According to PBEsol, Al-site Sn (site 1 of 2) in Ga₂AlP₃ in Pm (1 in 4) has a substitution energy of 1.99 eV.

According to HSE06, Ge-site Sb in La₃Pt₃Ge in P1̄ (1 in 4) has a substitution energy of -0.26 eV.